HfTa5C6 [P4/mmm, #123], Cl(C) (site 3 of 4), substitution level 1/24 | HSE | DOS near EF (about ±0.4 eV): 0.239 states/eV per atom
Mn3Fe2Si3 [P63/mcm, #193] | SCAN+rVV10 | DOS near EF (about ±0.4 eV): 0.543 states/eV per atom | spin polarization near the Fermi level: -37.81 % | largest local spin magnetic moment μ_spin: 2.946 μB
Lu2Pt(010) [Pnma, #62], 9.2 Å thick layer | HSEsol | DOS near EF (about ±0.4 eV): 0.689 states/eV per atom
BaOsO3 [Pm-3m, #221], Ru(Os), substitution level 1/7 | vdW-DF | DOS near EF (about ±0.4 eV): 0.668 states/eV per atom | spin polarization near the Fermi level: -0.51 % | net spin magnetization integrated over the cell: 4.57 μB | largest local spin magnetic moment μ_spin: 0.451 μB
MgNi2Al [Fm-3m, #225], neutral Al(Mg), 32-site supercell | HSE | DOS near EF (about ±0.4 eV): 0.405 states/eV per atom
AuAg7 [Fm-3m, #225], Pt(Ag) (next to 12 Ag), substitution level 1/28 | AM05 | DOS near EF (about ±0.4 eV): 0.263 states/eV per atom
Sc4CS3 [Cmmm, #65] | BLYP | DOS near EF (about ±0.4 eV): 0.375 states/eV per atom
Zr2Ni2GeSb [Fdd2, #43] | BEEF-vdW | DOS near EF (about ±0.4 eV): 0.415 states/eV per atom
Ca6TaO8 [I4/mmm, #139], N(O) (6-fold site), substitution level 1/16 | HISS | DOS near EF (about ±0.4 eV): 0.237 states/eV per atom
TiCrIr6 [P4/mmm, #123], neutral V(Cr), 32-site supercell | r²SCAN+rVV10 | DOS near EF (about ±0.4 eV): 0.836 states/eV per atom | spin polarization near the Fermi level: 14.57 % | net spin magnetization integrated over the cell: 2.667 μB | largest local spin magnetic moment μ_spin: 2.022 μB
Y5Rh2Pd [Fmmm, #69], neutral V(Pd), 32-site supercell | GGA-PBEsol (remark: doubtful: it relaxed to a cell whose proportions differ from the given one's by over 8%) | DOS near EF (about ±0.4 eV): 0.900 states/eV per atom
Zr2Ti5N7 [R-3m, #166], Pb(Ti) (site 3 of 3), 20% Pb substitution | LDA | DOS near EF (about ±0.4 eV): 0.299 states/eV per atom
Nb5W2Mo5 [C2/m, #12], Ta(Nb) (next to 6 Mo, 6 Nb and 2 W), substitution level 1/15 | r²SCAN | DOS near EF (about ±0.4 eV): 0.585 states/eV per atom
Pd2Ge [P31m], Sn substituting for Pd (11-fold site), 1 in 18 | rev-vdW-DF2 | DOS near EF (about ±0.4 eV): 0.250 states/eV per atom
YTi2Co3 [P4/mmm], V substituting for Ti, 1 in 8 | GGA-PBEsol | DOS near EF (about ±0.4 eV): 0.858 states/eV per atom | spin polarization near the Fermi level: 0.73 % | net spin magnetization integrated over the cell: 0.174 μB | largest local spin magnetic moment μ_spin: 0.210 μB
Co4PdNi [P-6m2, #187], neutral V(Pd), 54-site supercell | MVS | DOS near EF (about ±0.4 eV): 0.826 states/eV per atom | spin polarization near the Fermi level: -67.70 % | largest local spin magnetic moment μ_spin: 1.923 μB